Simulation summary

defect complex of C_O and H near the interface of amorphous SiO2 on amorphous InGaZnO4, 6.4 Å into the amorphous InGaZnO4 from interface 2; HSE06 hybrid DFT (remark: one site in one model; shallow levels aren't counted; includes a wider rearrangement of the stack; its depth differs with its charge); stable charge state at the a-InGaZnO4 VBM 7 e; stable charge q with the Fermi energy at the amorphous InGaZnO4 conduction-band edge 5 e